Computed values

amorphous Al2O3 with a surface OH density of 7.2 nm⁻², surface Al atom (bonded to 4 O, and to F of the adsorbate; 1.5 Å below the adsorbate-free surface's top heavy atom) beside reacted SF4 (split into F2OS (with O from the slab, with no bond to the surface), HF (with H from the slab, with no bond to the surface) and F (on Al)), adsorbate coverage of 0.90 per nm² by PBEsol ΔSCF on r²SCAN+rVV10 geometries (remark: its lab check passed, but had no case like this; one small patch, and a learned potential made the glass; the surface is metastable, as it has a lower form; other products may be lower) => E_B(Al 2p3/2) − E_B(substrate Al 2p3/2) 0.62 eV